{"compound": "Ir", "space_group": "Fm-3m", "system": "free-standing 0.77 nm thick (100) film, 4 atomic layers, with 6.7 N atoms/nm² adsorbed in an ordered layer on the top face, 300 K, current along [001]", "method": "r2SCAN", "remark": "not checked against measurements", "ballistic conductance per unit width for a Fermi level shift of -0.2 eV [G₀/nm]": 14.8, "ballistic conductance per unit width for a Fermi level shift of -0.1 eV [G₀/nm]": 14.5, "ballistic conductance per unit width for a Fermi level shift of +0.1 eV [G₀/nm]": 13.3, "ballistic conductance per unit width for a Fermi level shift of +0.2 eV [G₀/nm]": 14.7}